Simulation summary

When trigonal La₂PH₂I [P3̄m1] is calculated with DFT-r2SCAN, the energy of formation is -1.35 eV per atom.
We ran r2SCAN+U on tetragonal Mg₃₀NiAlO₃₂ [P4/mmm] and found that its energy of formation is -2.98 eV per atom.
When C11H8ClN3O [P-1] is calculated with r2SCAN+rVV10, the energy of formation is -0.08 eV per atom.
We ran DFT-r2SCAN on tetragonal BaIr₂As₂ [I4/mmm] and found that its energy of formation is -0.75 eV per atom.
We ran r2SCAN+rVV10 on monoclinic La₄ReBr₅ [C2/m] and found that its energy of formation is -1.54 eV per atom.
When BaLa2Zn3 [P4/mmm] is calculated with DFT-r2SCAN, the energy of formation is -0.27 eV per atom.
We ran DFT-r2SCAN on MgZn2-type TmRe₂ and found that its energy of formation is -0.34 eV per atom.
When tetragonal Ni₁₅ZnAl₄ [P4/mmm] is calculated with DFT-r2SCAN, the energy of formation is -0.36 eV per atom.
We ran DFT-r2SCAN on tetragonal Pt₅Au [P4/mmm] and found that its energy of formation is 0.03 eV per atom.
When triclinic Fr₄FeGa₃S₈ [P1] is calculated with r2SCAN+rVV10, the energy of formation is -1.16 eV per atom.
When orthorhombic Tl₂MnBrCl₃ [Immm] is calculated with r2SCAN+U+rVV10, the energy of formation is -1.27 eV per atom.
We ran r2SCAN+U+rVV10 on monoclinic Fe₂CrCl₈ [Cm] and found that its energy of formation is -1.12 eV per atom.
When triclinic Na₆GaP₃ [P1̄] is calculated with DFT-r2SCAN, the energy of formation is -0.54 eV per atom.
When monoclinic Ba₈Ni₂Rh [C2/m] is calculated with r2SCAN+rVV10, the energy of formation is 0.01 eV per atom.
We ran r2SCAN+U on orthorhombic SrFeO₃ [C222₁] and found that its energy of formation is -2.19 eV per atom.
When monoclinic KAg₅F₆ [C2/m] is calculated with DFT-r2SCAN, the energy of formation is -1.43 eV per atom.
When rhombohedral Zr₂ZnC [R3̄m] is calculated with DFT-r2SCAN, the energy of formation is -0.64 eV per atom.
We ran DFT-r2SCAN on triclinic Mn₂CuZn₉ [P1̄] and found that its energy of formation is -0.04 eV per atom.
When BaMg4Ge2 [P42/mnm] is calculated with DFT-r2SCAN, the energy of formation is -0.38 eV per atom.
When monoclinic Cs₂CaCu₂Cl₆ [C2/m] is calculated with r2SCAN+rVV10, the energy of formation is -1.86 eV per atom.
We ran DFT-r2SCAN on tetragonal Sc₂FeAlC [P4/mmm] and found that its energy of formation is -0.45 eV per atom.
We ran DFT-r2SCAN on trigonal CsSrGaF₆ [P312] and found that its energy of formation is -3.37 eV per atom.
We ran DFT-r2SCAN on trigonal NaTlSO₄ [P31c] and found that its energy of formation is -1.65 eV per atom.
We ran DFT-r2SCAN on Cs4KZn3F12 [Im-3m] and found that its energy of formation is -2.71 eV per atom.
When tetragonal SrMnAs₂ [P4/nmm] is calculated with DFT-r2SCAN, the energy of formation is -0.90 eV per atom.
When rhombohedral Zr₂Ta₃Mo [R3̄m] is calculated with DFT-r2SCAN, the energy of formation is -0.04 eV per atom.
We ran DFT-r2SCAN on tetragonal Sc₅NiPt₄ [P4/mmm] and found that its energy of formation is -1.14 eV per atom.
When ZrPdPtAu [I-4m2] is calculated with DFT-r2SCAN, the energy of formation is -0.84 eV per atom.
We ran DFT-r2SCAN on TlMo6S8 [R-3] and found that its energy of formation is -0.77 eV per atom.
When monoclinic NaAl₂Br₈ [C2/m] is calculated with r2SCAN+rVV10, the energy of formation is -1.18 eV per atom.
We ran DFT-r2SCAN on monoclinic Mg₈PtAg₂ [C2/m] and found that its energy of formation is -0.28 eV per atom.
We ran r2SCAN+rVV10 on CuScSnTe3 [P21/m] and found that its energy of formation is -0.66 eV per atom.